Computed values

Q: What does DFT-r2SCAN give for an In atom (bonded to 6 O; 3.79 Å from the defect) at interstitial H (charge -1; as a hydroxyl; nearest metals In at 2.5 Å, Ga at 2.7 Å, In at 2.8 Å, In at 2.8 Å and Ga at 2.9 Å) in a-In-Ga-O (cation ratio In:Ga = 2:1) (remark: such values missed their lab check, which had only other elements; a learned potential made the glass; it may ionize in a larger cell; metals trap two of the electrons, and in HSE06 such forms are almost never as stable as charge +1; includes a lasting rearrangement of the glass)?
A: The ¹¹⁵In NQCC (C_Q) is 169 MHz and the electric field gradient asymmetry parameter is 0.85.